compound; symmetry; case; theory; remark; result
Mo3Co3Al2; R32; (10-10) slab, slab thickness = 8.0 Å; DFT-r2SCAN; -; electron work function 4.49 eV
Co2Pt; I4/mmm; neutral C interstitial, 27-atom cell; OFR2; -; "density of states within about 0.4 eV of the Fermi energy 0.953 states/eV per atom; electron spin polarization in an energy window around EF -53.95 %; net magnetic moment of the simulation cell (spin only) 32.02 Bohr magnetons; maximum atom-resolved spin moment 1.845 Bohr magnetons"
Ca2Pd3Bi; R-3m; Sr incorporated on the Ca sublattice, x_Sr = 12.5%; DFT-r2SCAN; -; "unit cell dimension a 5.712 Å; c lattice constant 13.59 Å; average bond length at the dopant site (16 nearest neighbors) 3.388 Å; volumetric strain based on volume per atom 1.061 %"
MgCdZn4O6; C2/m; -; DFT-PBEsol; -; me* 0.19 m₀
Sr3Co2O4Cl2; I4/mmm; (101) slab, slab thickness = 7.6 Å; DFT (LDA); doubtful; electron spin polarization in an energy window around EF -90.22 %
Fr2SnI4; -; (100) film, about 12 Å thick (on the ordered crystal's own axes), with Cl for the outermost I; HISS; -; ionisation energy 5.14 eV
Co2NiAgAl4; C2/m; Zn incorporated on the Co sublattice, substituted fraction x = 1/8; DFT-HSE06; -; "density of states within about 0.4 eV of the Fermi energy 0.201 states/eV per atom; electron spin polarization in an energy window around EF -10.59 %; net magnetic moment of the simulation cell (spin only) 9.064 Bohr magnetons; maximum atom-resolved spin moment 1.495 Bohr magnetons"
ordered Sn0.5Ge0.25Si0.25; Pm; (010) slab, slab thickness 6.4 Å, H-passivated; DFT-PBEsol; -; CBM depth below vacuum 3.27 eV
TiSiC2; P-4m2; P incorporated on the C sublattice, x_P = 6.25%; r2SCAN+D3(BJ); doubtful; "net magnetic moment of the simulation cell (spin only) 0.000 Bohr magnetons; maximum atom-resolved spin moment 0.000 Bohr magnetons"
CoCrFeO4; Imma; -; DFT-r2SCAN; not the ground state; "unit cell dimension a 5.868 Å; b-axis lattice constant 5.924 Å; c lattice constant 8.421 Å"
La2Rh4ZnGe3; C222; As substituting for Ge (4-fold site), 1 in 9; DFT-r2SCAN; -; ΔE_sub -0.50 eV
Hf2TiS4Se2; P-3m1; Cl incorporated on the S sublattice (next to 3 Ti), x_Cl = 25%; rev-vdW-DF2; -; "net magnetic moment of the simulation cell (spin only) 0.981 Bohr magnetons; maximum atom-resolved spin moment 0.805 Bohr magnetons"